{"formula": "CoFeRh2", "sg": "I-4m2", "xc": "r2SCAN meta-GGA", "near-Fermi-level density of states (DOS, window half-width ≈ 0.4 eV) [states/eV per atom]": 0.945, "spin polarisation near the Fermi level [%]": -20.68, "maximum spin magnetic moment on a single atom [μ_B]": 3.261}
{"formula": "Co4Ni5Pt4Rh", "sg": "Pm", "xc": "BEEF-vdW", "near-Fermi-level density of states (DOS, window half-width ≈ 0.4 eV) [states/eV per atom]": 1.262, "spin polarisation near the Fermi level [%]": -55.12, "maximum spin magnetic moment on a single atom [μ_B]": 1.816}
{"formula": "CaIn9Y2", "sg": "P4/mmm", "case": "neutral V_In defect (site 2 of 4), 24-atom cell", "xc": "r2SCAN meta-GGA", "remark": "doubtful", "near-Fermi-level density of states (DOS, window half-width ≈ 0.4 eV) [states/eV per atom]": 0.454}
{"formula": "Mo7Nb", "sg": "P4/mmm", "case": "Ti_Mo defect (site 1 of 4), 1 in 28", "xc": "r2SCAN meta-GGA", "near-Fermi-level density of states (DOS, window half-width ≈ 0.4 eV) [states/eV per atom]": 0.488}